Crystal & System & Theory & Remark & Result \\
\hline
surface reaction cyclo[CH2CHCHCHCHCH](ads) → C6H6(ads) + H(ads) on Rh(100) & - & harmonic transition-state theory on RPBE//rev-vdW-DF2 & the saddle is mainly another motion than the bond's breaking & log10 of the forward rate constant in s⁻¹ at 200 °C 10.0; log10 of the forward rate constant in s⁻¹ at 300 °C 10.4; log10 of the forward rate constant in s⁻¹ at 400 °C 10.7; 300 °C reverse rate constant per site at unit coverages, log10(k/s⁻¹) 2.7 \\
reaction Al(CH3CH(CH2)CH3)3* → Al(CH3CH(CH2)CH3)2* + CH3CH(CH2)CH3* on Al-terminated θ-CuAl2(001) precovered with 1.6 dmap per nm² & 1.83 nm² cell, dmap: 1-dimethylamino-2-propoxide & harmonic transition-state theory on optB88-vdW//rev-vdW-DF2 & the same calculation in rev-vdW-DF2 missed its lab check on clean surfaces' barriers; the layer rearranges into a higher form than its reference, and a lower one may exist; an adsorbed state may be short-lived; it may split as it lands; the surface itself rearranges; may be too fast, as any rise to the separated fragments isn't counted & log10 of the forward rate constant in s⁻¹ at 200 °C 6.4; log10 of the forward rate constant in s⁻¹ at 300 °C 7.3; log10 of the forward rate constant in s⁻¹ at 400 °C 7.9 \\
cleavage of CH3N(CH2)CH3* into CH3N(CH2)CH2* and H* on Al/Cu-terminated η2-CuAl(001) (setting with b shortest and a longest) & - & harmonic transition-state theory on RPBE//rev-vdW-DF2 & - & log10 of the forward rate constant in s⁻¹ at 200 °C -2.0; log10 of the forward rate constant in s⁻¹ at 300 °C 0.6; log10 of the forward rate constant in s⁻¹ at 400 °C 2.4; 300 °C reverse rate constant per site at unit coverages, log10(k/s⁻¹) 0.5 \\
elementary step Mo((CH3)3CN)2(N(CH3)2)2(ads) → Mo((CH3)3CN)2(N(CH3)2)(ads) + N(CH3)2(ads) on CH3-precovered Mo(110) (5.7 CH3 nm⁻²) & 1.75 nm² cell & harmonic transition-state theory on r2SCAN+rVV10//rev-vdW-DF2 & the same calculation in rev-vdW-DF2 missed its lab check on clean surfaces' barriers; the saddle has no imaginary mode on a rigid slab; getting through the layer probably has a higher barrier; may be too fast, as any rise to the separated fragments isn't counted & log10 of the forward rate constant in s⁻¹ at 200 °C 3.6; log10 of the forward rate constant in s⁻¹ at 300 °C 4.0; log10 of the forward rate constant in s⁻¹ at 400 °C 4.2; decadic logarithm of the reactive sticking coefficient at 300 °C in the absence of blocking by the layer -6.9 \\
the reaction Ru(MeCp)2* → Ru(MeCp)* + (MeCp)* on Ru(0001) precovered with 7.5 CO per nm² & 1.59 nm² cell & harmonic transition-state theory on r2SCAN+rVV10//rev-vdW-DF2 & the same calculation in rev-vdW-DF2 missed its lab check on clean surfaces' barriers; may be too fast, as any rise to the separated fragments isn't counted & log10 of the forward rate constant in s⁻¹ at 200 °C -2.3; log10 of the forward rate constant in s⁻¹ at 300 °C 0.3; log10 of the forward rate constant in s⁻¹ at 400 °C 2.2 \\
the reaction Si2Cl6* → 2 SiCl3* on Si-terminated TaSi2(10-12) precovered with 6.5 CH3 per nm² & 1.53 nm² cell & harmonic transition-state theory on RPBE//rev-vdW-DF2 & the surface itself rearranges; the barrier may be too low, as DFT didn't follow the whole path; may be too fast, as any rise to the separated fragments isn't counted; the reactant is unbound in this method, so this means little & log10 of the forward rate constant in s⁻¹ at 200 °C -10.9; log10 of the forward rate constant in s⁻¹ at 300 °C -6.4; log10 of the forward rate constant in s⁻¹ at 400 °C -3.3 \\
CHNH2* dissociation into NH2* + CH* on ScSi(010) with a mixed Sc/Si termination (c < a < b) & - & harmonic transition-state theory on r2SCAN+rVV10//rev-vdW-DF2 & the same calculation in rev-vdW-DF2 missed its lab check on barriers & log10 of the forward rate constant in s⁻¹ at 200 °C 7.8; log10 of the forward rate constant in s⁻¹ at 300 °C 8.8; log10 of the forward rate constant in s⁻¹ at 400 °C 9.5; 300 °C reverse rate constant per site at unit coverages, log10(k/s⁻¹) -6.4 \\
bond scission of adsorbed CHCHCCHO that gives CHCHCCH* and O* on iridium (100) & - & harmonic transition-state theory on RPBE//rev-vdW-DF2 & the barrier may be too low, as DFT didn't follow the whole path & log10 of the forward rate constant in s⁻¹ at 200 °C 2.2; log10 of the forward rate constant in s⁻¹ at 300 °C 4.2; log10 of the forward rate constant in s⁻¹ at 400 °C 5.5; 300 °C reverse rate constant per site at unit coverages, log10(k/s⁻¹) 3.0 \\
reaction Co(iPr-amd)* → Co(CH3CH(CH3)NC(CH2)NCH(CH3)CH3)* + H* on Co/Si-terminated CoSi2(110) & iPr-amd: N,N'-diisopropylacetamidinate & harmonic transition-state theory on r2SCAN+rVV10//rev-vdW-DF2 & the same calculation in rev-vdW-DF2 missed its lab check on barriers; a much lower path may exist & log10 of the forward rate constant in s⁻¹ at 200 °C -4.2; log10 of the forward rate constant in s⁻¹ at 300 °C -1.3; log10 of the forward rate constant in s⁻¹ at 400 °C 0.7; 300 °C reverse rate constant per site at unit coverages, log10(k/s⁻¹) 1.5 \\
HfF2* + H* → HfF* + HF* step on the (100) surface of HfN with mixed Hf/N termination & - & harmonic transition-state theory on optB88-vdW//rev-vdW-DF2 & the same calculation in rev-vdW-DF2 missed its lab check on barriers; freeing the products takes more than this barrier; the path's real top is probably higher; only an estimate, as no saddle converged; a reactant or product has no intact minimum & log10 k_fwd (s⁻¹ per site, unit coverages) at 200 °C -21.5; log10 k_fwd (s⁻¹ per site, unit coverages) at 300 °C -15.5; log10 k_fwd (s⁻¹ per site, unit coverages) at 400 °C -11.2 \\
reaction Al(N(CH3)2)3* → Al(N(CH3)2)2* + N(CH3)2* on Al/Ni-terminated NiAl(110) precovered with 3.0 (EtCp) per nm² & 1.64 nm² cell & harmonic transition-state theory on RPBE//rev-vdW-DF2 & it may split as it lands; the layer rearranges into a higher form than its reference, and a lower one may exist; may be too fast, as any rise to the separated fragments isn't counted; the reactant is unbound in this method, so this means little & log10 of the forward rate constant in s⁻¹ at 200 °C -29.5; log10 of the forward rate constant in s⁻¹ at 300 °C -22.7; log10 of the forward rate constant in s⁻¹ at 400 °C -18.0 \\
reaction Ru(C6H6)(chd)* → Ru(C6H6)* + chd* on Al-terminated RuAl(100) precovered with 1.2 chd per nm² & 1.61 nm² cell, chd: 1,3-cyclohexadiene & harmonic transition-state theory on optB88-vdW//rev-vdW-DF2 & the same calculation in rev-vdW-DF2 missed its lab check on clean surfaces' barriers; no saddle, and the path may rise further; may be too fast, as any rise to the separated fragments isn't counted & log10 of the forward rate constant in s⁻¹ at 200 °C -19.0; log10 of the forward rate constant in s⁻¹ at 300 °C -13.6; log10 of the forward rate constant in s⁻¹ at 400 °C -9.8; decadic logarithm of the reactive sticking coefficient at 300 °C in the absence of blocking by the layer -23.0 \\
formation of SiH2N(CH3)2* and H* from SiH3N(CH3)2* on the Co/Si-terminated CoSi(100) slab with Cl preadsorbed at an areal density of 8.5 nm⁻² & 1.17 nm² cell & harmonic transition-state theory on optB88-vdW//rev-vdW-DF2 & the same calculation in rev-vdW-DF2 missed its lab check on clean surfaces' barriers; the surface itself rearranges; the layer rearranges into a higher form than its reference, and a lower one may exist; may be too fast, as any rise to the separated fragments isn't counted & log10 of the forward rate constant in s⁻¹ at 200 °C 1.2; log10 of the forward rate constant in s⁻¹ at 300 °C 2.9; log10 of the forward rate constant in s⁻¹ at 400 °C 4.2 \\
the reaction AlH3(N(CH3)3)* → AlH3* + N(CH3)3* on Al/Co-terminated CoAl(110) precovered with 3.3 CH2CHCH2 per nm² & 0.91 nm² cell & harmonic transition-state theory on RPBE//rev-vdW-DF2 & only an estimate, as no saddle converged; may be too fast, as any rise to the separated fragments isn't counted & log10 of the forward rate constant in s⁻¹ at 200 °C 13.0; log10 of the forward rate constant in s⁻¹ at 300 °C 13.1; log10 of the forward rate constant in s⁻¹ at 400 °C 13.1; decadic logarithm of the reactive sticking coefficient at 300 °C in the absence of blocking by the layer 0.0 \\
CHCHCHC* dissociation to CCHCHC* + H* over the hexagonal MoSi2(10-11) surface with Si termination & - & harmonic transition-state theory on rev-vdW-DF2 & this method missed its lab check on barriers; the surface itself rearranges; a much lower path may exist & log10 of the forward rate constant in s⁻¹ at 200 °C 4.1; log10 of the forward rate constant in s⁻¹ at 300 °C 5.8; log10 of the forward rate constant in s⁻¹ at 400 °C 7.0; 300 °C reverse rate constant per site at unit coverages, log10(k/s⁻¹) 5.9 \\
reaction SiCH3* + H* → CH4* + Si* on Si/Ti-terminated Ti5Si3(0001) & - & harmonic transition-state theory on optB88-vdW//rev-vdW-DF2 & the same calculation in rev-vdW-DF2 missed its lab check on barriers; the program warned about an electronic state; a stray imaginary mode, so a lower structure may lie near; a lower path, on which other bonds change too, may exist; a much lower path may exist & log10 k_fwd (s⁻¹ per site, unit coverages) at 200 °C -27.6; log10 k_fwd (s⁻¹ per site, unit coverages) at 300 °C -20.2; log10 k_fwd (s⁻¹ per site, unit coverages) at 400 °C -15.0; 300 °C reverse rate constant per site at unit coverages, log10(k/s⁻¹) -10.3 \\
reaction Pt(CH3)2(CO)2* → Pt(CH3)2(CO)* + CO* on Si-terminated PtSi(011) (axes b < a < c) precovered with 3.8 N(CH3)2 per nm² & 1.58 nm² cell & harmonic transition-state theory on r2SCAN+rVV10//rev-vdW-DF2 & the same calculation in rev-vdW-DF2 missed its lab check on clean surfaces' barriers; may be too fast, as any rise to the separated fragments isn't counted & log10 of the forward rate constant in s⁻¹ at 200 °C 8.9; log10 of the forward rate constant in s⁻¹ at 300 °C 9.8; log10 of the forward rate constant in s⁻¹ at 400 °C 10.4; decadic logarithm of the reactive sticking coefficient at 300 °C in the absence of blocking by the layer -0.2 \\
F transfer to the surface (WOF4* → WOF3* + F*) on the Si-terminated (112) slab of tetragonal WSi2 with a preadsorbed O layer of 12.1 atoms nm⁻² & 1.24 nm² cell & harmonic transition-state theory on RPBE//rev-vdW-DF2 & the surface itself rearranges; an adsorbed state may be short-lived; it may split as it lands; the barrier may be too high, as the path starts above the reactants' lowest state; the layer rearranges into a higher form than its reference, and a lower one may exist; may include a further rebuilding of the surface; DFT didn't follow the whole path; an earlier saddle may be higher; the reactant is unbound in this method, so this means little & log10 of the forward rate constant in s⁻¹ at 200 °C 3.3; log10 of the forward rate constant in s⁻¹ at 300 °C 4.9; log10 of the forward rate constant in s⁻¹ at 400 °C 6.0 \\
reaction Ni(CH2CHCH2)2* → Ni(CH2CHCH2)* + CH2CHCH2* on Ni-terminated δ-Ni2Si(100) (axes b < a < c) precovered with 7.6 H per nm² & 1.05 nm² cell & harmonic transition-state theory on RPBE//rev-vdW-DF2 & may be too fast, as any rise to the separated fragments isn't counted & log10 of the forward rate constant in s⁻¹ at 200 °C 12.4; log10 of the forward rate constant in s⁻¹ at 300 °C 12.5; log10 of the forward rate constant in s⁻¹ at 400 °C 12.5; decadic logarithm of the reactive sticking coefficient at 300 °C in the absence of blocking by the layer -0.4 \\
reaction Ni(acac)2* → Ni(CH3C(O)CHC(CH2)O)(acac)* + H* on Ni/Si-terminated NiSi(010) (axes b < a < c) & acac: acetylacetonate & harmonic transition-state theory on rev-vdW-DF2 & this method missed its lab check on barriers; the barrier may be far too high, as the path may not begin at the reactant's lowest pose & log10 of the forward rate constant in s⁻¹ at 200 °C 3.6; log10 of the forward rate constant in s⁻¹ at 300 °C 5.3; log10 of the forward rate constant in s⁻¹ at 400 °C 6.6; 300 °C reverse rate constant per site at unit coverages, log10(k/s⁻¹) -0.3; log10 of the reaction probability per incident gas molecule at 300 °C 0.0 \\
H transfer to the surface (AlH(CH3)2* → Al(CH3)2* + H*) on the Al-terminated Al3Ta(110) slab with a preadsorbed Br layer of 7.2 atoms nm⁻² & 1.4 nm² cell & harmonic transition-state theory on optB88-vdW//rev-vdW-DF2 & the same calculation in rev-vdW-DF2 missed its lab check on clean surfaces' barriers; the surface itself rearranges; the layer rearranges into a lower form than its reference; the layer has a lower arrangement that the search missed; the barrier may be too high, as the path starts above the reactants' lowest state; the saddle has no imaginary mode on a rigid slab; counts from the reactant's rearranged layer; the top may be too high, as its layer is in a higher form than the reactant's; may include a further rebuilding of the surface & log10 of the forward rate constant in s⁻¹ at 200 °C -1.2; log10 of the forward rate constant in s⁻¹ at 300 °C 1.0; log10 of the forward rate constant in s⁻¹ at 400 °C 2.6 \\
the reaction CH3C(C)(CH2)NH2* → CH3C(CH2)NH2* + C* on Pt(111) & - & harmonic transition-state theory on RPBE//rev-vdW-DF2 & - & log10 of the forward rate constant in s⁻¹ at 200 °C 10.1; log10 of the forward rate constant in s⁻¹ at 300 °C 10.8; log10 of the forward rate constant in s⁻¹ at 400 °C 11.4; 300 °C reverse rate constant per site at unit coverages, log10(k/s⁻¹) 7.5 \\
reaction Si2H6* + Cl* → SiH3SiH2* + HCl* on Si-terminated MnP-type RhSi(011) (axes b < a < c) precovered with 8.8 Cl per nm² & 1.58 nm² cell & harmonic transition-state theory on r2SCAN+rVV10//rev-vdW-DF2 & the same calculation in rev-vdW-DF2 missed its lab check on clean surfaces' barriers; an adsorbed state may be short-lived; a lower minimum lies just before the saddle; DFT didn't follow the whole path & log10 k_fwd (s⁻¹ per site, unit coverages) at 200 °C 4.5; log10 k_fwd (s⁻¹ per site, unit coverages) at 300 °C 5.5; log10 k_fwd (s⁻¹ per site, unit coverages) at 400 °C 6.3 \\
reaction MoBr4* → MoBr3* + Br* on Si-terminated Mo3Si(110) precovered with 7.4 CH3 per nm² & 1.35 nm² cell & harmonic transition-state theory on optB88-vdW//rev-vdW-DF2 & the same calculation in rev-vdW-DF2 missed its lab check on clean surfaces' barriers; the layer has a lower arrangement that the search missed; the barrier may be far too high, as the top wasn't joined to the reactant; no saddle, as the path falls straight to the products; may be too fast, as any rise to the separated fragments isn't counted & log10 of the forward rate constant in s⁻¹ at 200 °C -1.8; log10 of the forward rate constant in s⁻¹ at 300 °C 0.1; log10 of the forward rate constant in s⁻¹ at 400 °C 1.4 \\